First-principles data

1. Sn3Ge3Si2 in Pmm2, +2% uniaxial strain along [010], other dimensions held: PBEsol mean distance to the nearest neighbour 2.551 Å, shortest distance from Si to its first shell of neighbours 2.475 Å, longest distance from Si to its first shell of neighbours 2.617 Å
2. MgHgSeTe in R3m, -4.5% axial strain along [1-100] at fixed cross-section: PBEsol mean distance to the nearest neighbour 2.629 Å, shortest distance from Mg to its first shell of neighbours 2.567 Å, longest distance from Mg to its first shell of neighbours 2.776 Å
3. NbMo3S3Se2Te3 in Pm, +2.25% uniaxial strain along [100], other dimensions held: PBE+D3(BJ) mean distance to the nearest neighbour 2.519 Å, shortest distance from Se to its first shell of neighbours 2.525 Å, longest distance from Se to its first shell of neighbours 2.564 Å
4. CdI2-type SnSe2, applied [11-20]–[1-100] shear of +6.75%: PBE+D3(BJ) mean distance to the nearest neighbour 2.686 Å, shortest distance from Sn to its first shell of neighbours 2.686 Å, longest distance from Sn to its first shell of neighbours 2.771 Å
5. PdTaNbS6, ultrathin sheet, +2% in-plane biaxial strain: PBEsol mean distance to the nearest neighbour 2.404 Å, height between the outermost atoms 3.580 Å, shortest distance from Nb to its first shell of neighbours 2.474 Å, longest distance from Nb to its first shell of neighbours 2.607 Å
6. B11 TiAg in P4/nmm, +2.25% axial strain along [001] at fixed cross-section: PBEsol mean distance to the nearest neighbour 2.831 Å, shortest distance from Ti to its first shell of neighbours 2.785 Å, longest distance from Ti to its first shell of neighbours 2.931 Å
7. CdHgSSe in Pmm2, +3.6% equibiaxial strain in (001), other strain components zero: r²SCAN mean distance to the nearest neighbour 2.653 Å, shortest distance from S to its first shell of neighbours 2.623 Å, longest distance from S to its first shell of neighbours 2.655 Å
8. Ba2HgZnO4 in P4/mmm, +2% equibiaxial strain in (001), other strain components zero: PBE mean distance to the nearest neighbour 2.216 Å, shortest distance from Hg to its first shell of neighbours 2.014 Å, longest distance from Hg to its first shell of neighbours 2.014 Å